First-principles data

1. Mg₃LiAg₂ [P4/mmm]: r²SCAN volume 18.4 Å³/atom
2. NbWC₂ [Pmm2], +1% uniaxial strain along [100]: BEEF-vdW theoretical band gap 0.00 eV
3. Mn3CoSn4 [P4/mmm]: PBEsol+DMFT largest lasting moment of a d shell in the paramagnet 3.603 μB, largest instantaneous moment of a d shell 3.725 μB
4. Ga3Se2S [P3m1]: SG4 theoretical band gap 0.94 eV